Computed values

Compound & Space group & System & Theory & Result \\
\hline
Ba$_{3}$GeO & Pm-3m, No. 221 & on the lattice of Ba3SnO & PBEsol & Voigt–Reuss–Hill shear modulus 24.78 GPa; VRH Young's modulus 59.86 GPa; C11 70.53 GPa; C12 15.97 GPa; C44 23.24 GPa; Poisson's ratio (Voigt–Reuss–Hill average) 0.208 \\
AlYBaO$_{4}$ & Imma, No. 74 & - & SevenNet-0 (machine-learned potential) & Voigt–Reuss–Hill shear modulus 25.15 GPa; VRH Young's modulus 69.57 GPa; Poisson's ratio (Voigt–Reuss–Hill average) 0.383; aggregate compressional wave velocity V$_{P}$ 5.173 km/s; v$_{t}$ (polycrystal) 2.253 km/s; Debye temperature from elastic constants 305.9 K \\
Y2Bi4O9 & C2/m & - & MACE-MPA-0 (machine-learned potential) & Voigt–Reuss–Hill shear modulus 24.75 GPa; VRH Young's modulus 67.65 GPa; Poisson's ratio (Voigt–Reuss–Hill average) 0.367; aggregate compressional wave velocity V$_{P}$ 3.869 km/s; v$_{t}$ (polycrystal) 1.775 km/s; Debye temperature from elastic constants 234.8 K \\
Mg₆SSeTe₄ & P3m1 & - & MACE-MPA-0 (machine-learned potential) & Voigt–Reuss–Hill shear modulus 13.77 GPa; VRH Young's modulus 37.18 GPa; C11 60.87 GPa; C12 33.49 GPa; C13 28.46 GPa; C33 69.56 GPa \\